First-principles data

compound & space group & system & functional & result \\
\hline
Ta3Se4S2 & - & sheet & DFT (PBEsol) & DOS within ~0.4 eV of E$_{F}$ 0.456 states/eV per atom \\
rhombohedral Sb & #166 & - & DFT (PBEsol) & DOS within ~0.4 eV of E$_{F}$ 0.254 states/eV per atom \\
Sn3Si & P1 & - & DFT (PBEsol) & DOS within ~0.4 eV of E$_{F}$ 0.238 states/eV per atom; ΔH$_{mix}$ from the R-3 end members Si and Sn 79.10 meV/atom \\
HfMoAs2 & Imm2 & neutral As vacancy (next to 4 Hf and 2 Mo), 36-atom cell & WC & DOS within ~0.4 eV of E$_{F}$ 0.359 states/eV per atom \\
MgCu2O3 & Pmmn & - & AM05 & DOS within ~0.4 eV of E$_{F}$ 0.354 states/eV per atom \\
Ga$_{4}$Sb$_{3}$As & #215 & - & DFT (PBEsol) & DOS within ~0.4 eV of E$_{F}$ 0.040 states/eV per atom; highest Gamma-point phonon wavenumber of the calculated cell 230.1 cm⁻¹; enthalpy of mixing ΔH$_{mix}$ from the F-43m end members GaAs and GaSb 21.67 meV/atom \\
Ge$_{5}$Si$_{2}$C$_{5}$ & #6 & neutral antisite C on the Si sublattice (C$_{\mathrm{Si}}$) (3-fold site), 24-atom cell & DFT (LDA) & DOS within ~0.4 eV of E$_{F}$ 0.135 states/eV per atom \\
Y2AlSi2 & Immm & - & PW91 & DOS within ~0.4 eV of E$_{F}$ 0.438 states/eV per atom \\